Computed values

monoclinic hafnium(IV) oxide, defect pair of a strontium-on-hafnium substitution and a fluorine-on-oxygen substitution, charge 0, spin 1/2, on the O site with 3 Hf at a mean 2.08 Å, about C1 symmetry, nucleus: Sr with 1 F at 2.30 Å and 6 O at 2.31 to 2.47 Å, part of the defect, 2.37 Å from the atom with the most spin; DD-PBE0 on HSE06 geometries (remark: this charge is never the stable one; the isotropic part lacks core polarization); ⁸⁷Sr Fermi contact constant a: -17.6 MHz; ⁸⁷Sr anisotropic hyperfine coupling b (A∥ = a + 2b): -5.64 MHz